Formula, System, Method, Result
gaseous PtCl(CO)2, name: dicarbonylchloroplatinum, ωB97X-D3(BJ), q_Hirshfeld(Pt) 0.26 e; q_Hirshfeld(Cl) -0.32 e; minimum Hirshfeld charge on a single CO ligand 0.00 e; highest Hirshfeld charge on any carbonyl ligand 0.06 e; Hirshfeld spin population ρ_spin(Pt) 0.64; Hirshfeld spin population ρ_spin(Cl) 0.14
gaseous PtS⁺, "quartet, cation of: platinum monosulfide", ωB97X-D3(BJ), q_Hirshfeld(Pt) 0.69 e; q_Hirshfeld(S) 0.31 e; Hirshfeld spin population ρ_spin(Pt) 1.39; Hirshfeld spin population ρ_spin(S) 1.61
gaseous Pt(acac)⁻, "triplet, anion of: (acetylacetonato)platinum", ωB97X-D3(BJ), q_Hirshfeld(Pt) -0.40 e; Hirshfeld partial charge on the acetylacetonate (acac) group -0.60 e; Hirshfeld spin population ρ_spin(Pt) 1.81; Hirshfeld spin population on the acetylacetonato ligand 0.19
gaseous Pt(MeCp)Me3⁺, "doublet, cation of: trimethyl(methylcyclopentadienyl)platinum", ωB97X-D3(BJ), q_Hirshfeld(Pt) 0.57 e; net charge on the methylcyclopentadienyl ligand from Hirshfeld population analysis 0.41 e; lowest sum of Hirshfeld atomic charges over one CH3 ligand -0.01 e; highest Hirshfeld charge on any one methyl ligand 0.04 e; Hirshfeld spin population ρ_spin(Pt) 0.27; MeCp spin population (Hirshfeld) 0.56
gaseous PtCp(OH), name: (cyclopentadienyl)(hydroxo)platinum, ωB97X-D3(BJ), q_Hirshfeld(Pt) 0.26 e; q_Hirshfeld(Cp) 0.00 e; OH group charge (Hirshfeld) -0.26 e
gaseous PtCl3⁺, "singlet, cation of: platinum trichloride", ωB97X-D3(BJ), q_Hirshfeld(Pt) 0.60 e; q_Hirshfeld per Cl atom 0.14 e
gaseous Pt(MeCp)Me2⁺, "singlet, cation of: dimethyl(methylcyclopentadienyl)platinum", ωB97X-D3(BJ), q_Hirshfeld(Pt) 0.56 e; net charge on the methylcyclopentadienyl ligand from Hirshfeld population analysis 0.52 e; Hirshfeld group charge of each methyl ligand -0.03 e
gaseous Pt(PF3)3⁺, "doublet, cation of: tris(trifluorophosphine)platinum", ωB97X-D3(BJ), q_Hirshfeld(Pt) 0.14 e; least positive Hirshfeld charge on one trifluorophosphine ligand 0.28 e; most positive Hirshfeld charge on one trifluorophosphine ligand 0.29 e; Hirshfeld spin population ρ_spin(Pt) 0.61; lowest Hirshfeld spin population on one trifluorophosphine ligand 0.11; highest Hirshfeld spin population on one trifluorophosphine ligand 0.17